Task: estimate the r²SCAN result for Zn(OH)F (space group Pnma).
Answer: ε_inf 2.74, vibrational part of the static dielectric constant 5.14, real part of the refractive index 1.66, birefringence magnitude 0.049, normal-incidence reflectance below the band gap 0.061 and αel 3.27 Å³ per formula unit

Task: estimate the r2SCAN+U and HSE06 result for SrCoRhO6 (space group P1).
Answer: ε_inf 9.15, vibrational part of the static dielectric constant 9.17, real part of the refractive index 3.02, birefringence magnitude 1.536, normal-incidence reflectance below the band gap 0.253 and αel 20.4 Å³ per formula unit

Q: What does r2SCAN+U and HSE06 give for Hg2Ni2SF6 (space group Fd-3m) (remark: has imaginary modes)?
A: The ε_inf is 3.38, the real part of the refractive index is 1.84, the birefringence magnitude is 0.000, the normal-incidence reflectance below the band gap is 0.087, the αel is 16.3 Å³ per formula unit and the highest longitudinal-optic (LO) polar mode frequency is 430 cm-1.

Task: estimate the r²SCAN result for Tl3BS3 (space group P21/m).
Answer: ε_inf 7.11, vibrational part of the static dielectric constant 16.7, real part of the refractive index 2.67, birefringence magnitude 0.317, normal-incidence reflectance below the band gap 0.206 and αel 29.2 Å³ per formula unit

Task: estimate the HSE result for Sr2ScInS5 (space group Cmc21).
Answer: ε_inf 5.35, real part of the refractive index 2.31, birefringence magnitude 0.057, normal-incidence reflectance below the band gap 0.157 and αel 30.2 Å³ per formula unit

Q: What does r2SCAN and r2SCAN+rVV10 give for Bi4SiSe7 (space group P-3m1) (remark: has imaginary modes)?
A: The ε_inf is 18.8, the real part of the refractive index is 4.33, the birefringence magnitude is 1.012, the normal-incidence reflectance below the band gap is 0.390, the αel is 67.5 Å³ per formula unit and the highest longitudinal-optic (LO) polar mode frequency is 248 cm-1.

Q: What does r²SCAN give for Li4NCl (space group R-3m)?
A: The ε_inf is 3.68, the vibrational part of the static dielectric constant is 5.28, the real part of the refractive index is 1.92, the birefringence magnitude is 0.010, the normal-incidence reflectance below the band gap is 0.099 and the αel is 8.42 Å³ per formula unit.

Task: estimate the r2SCAN and r2SCAN+rVV10 result for MgZn2Te3 (space group Cc).
Answer: ε_inf 6.72, vibrational part of the static dielectric constant 2.50, real part of the refractive index 2.59, birefringence magnitude 0.011, normal-incidence reflectance below the band gap 0.196 and αel 28.0 Å³ per formula unit

Q: What does HSE give for YScN2 (space group P4/mmm)?
A: The ε_inf is 8.42, the real part of the refractive index is 2.90, the birefringence magnitude is 0.032, the normal-incidence reflectance below the band gap is 0.238 and the αel is 8.93 Å³ per formula unit.

Task: estimate the HSE result for defect chalcopyrite CdAl2Se4.
Answer: ε_inf 5.51, real part of the refractive index 2.35, birefringence magnitude 0.019, normal-incidence reflectance below the band gap 0.162 and αel 25.6 Å³ per formula unit

Task: estimate the HSE result for Ag2IF·H2O (space group P21).
Answer: ε_inf 4.21, real part of the refractive index 2.05, birefringence magnitude 0.345, normal-incidence reflectance below the band gap 0.119 and αel 13.5 Å³ per formula unit

Experimentally, BaSi2B2O8 (Pnma) has a refractive index of 1.649 (at 589 nm, least principal value).
Task: estimate the r²SCAN result for BaSi2B2O8 (space group Pnma).
Answer: ε_inf 2.74, vibrational part of the static dielectric constant 4.35, real part of the refractive index 1.66, birefringence magnitude 0.011, normal-incidence reflectance below the band gap 0.061 and αel 13.3 Å³ per formula unit

Task: estimate the HSE result for La3UO6Cl3 (space group P63/m).
Answer: ε_inf 4.32, real part of the refractive index 2.08, birefringence magnitude 0.047, normal-incidence reflectance below the band gap 0.123 and αel 28.0 Å³ per formula unit

Task: estimate the r2SCAN and r2SCAN+rVV10 result for BaSn3S4 (space group Pm).
Answer: ε_inf 9.74, vibrational part of the static dielectric constant 14.6, real part of the refractive index 3.12, birefringence magnitude 0.353, normal-incidence reflectance below the band gap 0.265 and αel 37.5 Å³ per formula unit

Q: What does HSE give for YMgScS4 (space group Imma)?
A: The ε_inf is 5.05, the real part of the refractive index is 2.25, the birefringence magnitude is 0.038, the normal-incidence reflectance below the band gap is 0.147 and the αel is 22.2 Å³ per formula unit.

Task: estimate the r²SCAN result for Na4SnO3 (space group Cc).
Answer: ε_inf 3.48, vibrational part of the static dielectric constant 4.33, real part of the refractive index 1.87, birefringence magnitude 0.046, normal-incidence reflectance below the band gap 0.091 and αel 14.3 Å³ per formula unit